Computed values

* Rh$_3$S$_8$ (space group R$\bar{3}$, rhombohedral), neutral S$_{i}$, 33-site supercell: r2SCAN+rVV10 density of states within about 0.4 eV of the Fermi energy 0.357 states/eV per atom
* Ti$_3$AgS$_6$ (space group P$\bar{3}$1c, trigonal), Se$_{S}$, sublattice concentration 1/24: TM density of states within about 0.4 eV of the Fermi energy 0.462 states/eV per atom
* ordered Ba$_{0.5}$Sr$_{0.5}$PdGa (space group P$\bar{3}$m1, trigonal), Si$_{Ga}$, sublattice concentration 1/8: DFT-r2SCAN density of states within about 0.4 eV of the Fermi energy 0.710 states/eV per atom
* TiTaC (space group R3m, rhombohedral), neutral v$_{Ti}$ (site 1 of 2), 24-site supercell: DFT (LDA) density of states within about 0.4 eV of the Fermi energy 0.556 states/eV per atom
* Ca$_3$Mg$_2$Al$_7$ (space group C2/m, monoclinic), Hg$_{Al}$ (6-fold site), sublattice concentration 1/21: DFT-HSE06 density of states within about 0.4 eV of the Fermi energy 0.360 states/eV per atom
* V$_2$GaC MAX phase, Mg$_{V}$, sublattice concentration 1/16: r2SCAN+rVV10 density of states within about 0.4 eV of the Fermi energy 0.528 states/eV per atom
* ordered HfPtSe$_{2.5}$Te$_{1.5}$ (space group Pm, monoclinic): MS1 density of states within about 0.4 eV of the Fermi energy 0.201 states/eV per atom
* Ta$_4$FeZn (space group P4/mcc, tetragonal): DFT-r2SCAN density of states within about 0.4 eV of the Fermi energy 0.981 states/eV per atom
* Sn$_2$AsTe (space group R3m, rhombohedral): DFT-HSE06 density of states within about 0.4 eV of the Fermi energy 0.389 states/eV per atom
* Pt$_5$Au (space group P4/mmm, tetragonal), Ni$_{Pt}$ (site 3 of 3), 20% Ni-doped: r2SCAN+SOC density of states within about 0.4 eV of the Fermi energy 0.993 states/eV per atom, largest on-site spin moment 0.995 μB, maximum magnitude of the site-projected orbital moment 0.072 μB
* L12 TiPt$_3$: WC (remark: doubtful: the average over energy may be far from the value at the Fermi level itself, and can even change the other way) density of states within about 0.4 eV of the Fermi energy 0.758 states/eV per atom
* ZrIr$_4$Sn$_6$ (space group I$\bar{4}$2m, tetragonal): DFT-r2SCAN density of states within about 0.4 eV of the Fermi energy 0.385 states/eV per atom